DFT results

| Crystal | Symmetry | System | Functional | Remark | Result |
|---|---|---|---|---|---|
| gas-phase reaction SiH2(NEt2)2 + HF → SiHF(NEt2)2 + H2 | - | - | ωB97M(2)//PBE0-D3(BJ) | - | reaction enthalpy ΔH_r at T = 298 K -148.7 kJ/mol |
| α-cristobalite SiO2(101) with 4.9 NH2 per nm² | - | reaction N-H* + Si2Cl6 → N-Si(SiCl3)Cl2* + HCl (first ligand exchange; SiCl3 = trichlorosilyl), 1.63 nm² cell | transition-state theory on rev-vdW-DF2//r2SCAN+rVV10 | r2SCAN+rVV10 missed its lab check on barriers; a higher saddle may lie on the way; the products lie above the transition state; the surface is metastable, as it has a lower form | log10[k(400 °C)/s⁻¹], starting from the adsorbed state 10.8 |
| amorphous InGaZnO4 (cooled at 3 K/ps) | - | O atom (bonded to 3 Ga at 1.86 to 1.93 Å), defect-free, quenched sample 2 | HSE06 on r2SCAN geometries | such values missed their lab check; a learned potential made the glass | ¹⁷O quadrupole coupling C_Q (eQV_zz/h) 6.57 MHz |
| reaction 3 Ir(Me-amd)(CO)2(g) + 5 SiH4(g) → Ir3Si5(s) + 3 CH3CHNCH3(g) + 3 HCN(g) + 6 CO(g) + 23/2 H2(g) | - | Me-amd: N,N'-dimethylacetamidinate | optB88-vdW//rev-vdW-DF2 | this method missed its lab check, putting depositions too far uphill | electronic energy of reaction 3.92 eV; Gibbs free energy of reaction at 200 °C and 1 bar partial pressure of each gas -6.74 eV; Gibbs free energy of reaction at 300 °C and 1 bar partial pressure of each gas -8.66 eV; Gibbs free energy of reaction at 400 °C and 1 bar partial pressure of each gas -10.61 eV |
| beta-Ga2O3 | No. 12 | Fe substituting for Ga, charge +1, spin 2, on the Ga site with 6 O at a mean 2.00 Å, about C1 symmetry, nucleus: O with 3 Ga at 1.86 to 2.04 Å and 1 Fe at 2.16 Å, 2.16 Å from the atom with the most spin | HSE06 | the ground state is unsure | p contribution to the site's PAW-sphere spin magnetisation 0.071 electrons |
| N dangling bond (back-bonded to two Ga and one Al) near the Al2O3/Al0.25Ga0.75N(0001) interface | - | 1.1 Å into the Al0.25Ga0.75N from interface 2, the N face, (000-1), of Al0.25Ga0.75N against Al2O3, total charge 0, reaction: N• + H2 → N-H + H | r2SCAN | one path at one site in one model; a doubtful saddle; no saddle lies above both ends; not checked against measurements | apparent activation energy relative to the separated neutral dangling bond and gas-phase H2 0.79 eV |
| Ta(CH2) on Al-terminated Al3Ta(110) | - | - | rev-vdW-DF2 | - | net Bader charge of the adsorbate -0.82 e; Δφ on adsorption at 1.4 nm² per adsorbate 0.04 eV; harmonic ν_max of the adsorbate 3024 cm⁻¹ |
| second transition state in the aqueous cleavage of the Si-N bond of SiF-NH at a corner of the cage Si4(NH)6, whose other corners bear H (a cluster model of silicon nitride) by water (helped by H3PO4) | - | 3 further explicit waters, etchant at 1 mol/L, associative path; at this point: H transfer | ωB97M-V/SMD//B3LYP-D4 | - | Wiberg bond order between the central Si and the leaving N 0.78; intrinsic atomic orbital (IAO) charge on the Si center 1.81 e; IAO charge q(N) of the leaving atom -1.19 e |
| CFO/Cu(111) | - | - | r2SCAN+rVV10//rev-vdW-DF2 | the same calculation in rev-vdW-DF2 missed its lab check | reaction energy of formation from gaseous H2O, CH4, HF and H2 2.46 eV |
| CH2CHCH2O* → CH2CHCH2* + O* on Ru(0001) | - | - | r2SCAN+rVV10//rev-vdW-DF2 | the same calculation in rev-vdW-DF2 missed its lab check | activation barrier relative to the adsorbed reactant 0.69 eV |
| gaseous HCOCl | - | name: formyl chloride | ωB97X-D3(BJ) | - | zero-point energy 0.528 eV |
| amorphous In-Zn oxide (In:Zn = 1:3) | - | O atom (bonded to 3 In and 1 Zn; 2.47 Å from the defect) at interstitial H (charge -1; as a hydroxyl; nearest metals Zn at 2.4 Å, In at 2.5 Å, Zn at 2.6 Å, In at 2.6 Å and Zn at 2.8 Å) | HSE06 on r2SCAN geometries | such values missed their lab check; a learned potential made the glass; metals trap two of the electrons, and in HSE06 such forms are almost never as stable as charge +1; includes a lasting rearrangement of the glass | ¹⁷O quadrupole coupling C_Q (eQV_zz/h) 1.31 MHz |
| gaseous RhCp(NCMe) | - | name: (acetonitrile)(cyclopentadienyl)rhodium | binary-encounter-Bethe (BEB) theory on Hartree-Fock orbitals with an ωB97M-V threshold | not checked against measurements; Hartree-Fock's electronic state may differ from DFT's | electron-impact ionisation rate coefficient for Maxwellian electrons at kT = 2 eV 2.3e-15 m³/s; electron-impact ionisation rate coefficient for Maxwellian electrons at kT = 3 eV 1.1e-14 m³/s; electron-impact ionisation rate coefficient for Maxwellian electrons at kT = 5 eV 4.7e-14 m³/s; electron-impact ionisation rate coefficient for Maxwellian electrons at kT = 10 eV 1.9e-13 m³/s |
| amorphous WO3 with 4.1 OH per nm² (a model of tungsten's native oxide) | - | inhibitor layer of (dimethylamino)trimethylsilane (bound by SiMe3(NMe2) + H* → SiC3H9* + C2H7N), 1.46 nm² cell | optB88-vdW//r2SCAN+rVV10 | r2SCAN+rVV10 missed its lab check on layers' densities and losses; one patch of a glass that a learned potential made; sensitive to the site | reaction energy per added molecule from 0 to 0.7 per nm² -1.29 eV; reaction energy per added molecule from 0.7 to 1.4 per nm² -1.18 eV; reaction energy per added molecule from 1.4 to 2 per nm² -1.13 eV; reaction energy per added molecule from 2 to 2.7 per nm² -0.64 eV; reaction energy per added molecule from 2.7 to 3.4 per nm² 0.73 eV |
| pristine (010) facet of Pnma NiSi (smallest lattice constant b) | - | surface Si atom (bonded to 3 Ni, and to F and N of the adsorbate; 0.3 Å above the adsorbate-free surface's top heavy atom) beside reacted NF3 (split into N (on Ni and Si) and 3 × F (on Si)), at a coverage of 0.89/nm² | r2SCAN on r2SCAN+rVV10 geometries | the thin slab distorts; the surface is metastable, as it has a lower form; other products may be lower | Bader charge on Si in the ground state 1.77 e; atoms-in-molecules (AIM) charge on Si with the core vacancy present and its charge counted 1.31 e |
| wurtzite Al0.75Sc0.25N with 8.33% La on the cation sublattice | - | (0001)-oriented film at 0% biaxial strain, single Al32Sc12La4N48 special quasirandom structure, lowest unconstrained polarization-switching path found for 48 formula units | r2SCAN+rVV10 | - | transition-state cell volume normalized per cation site 24.45 Å³; (c/a)_TS 1.583; theoretical energy band gap (at the transition state) 3.03 eV |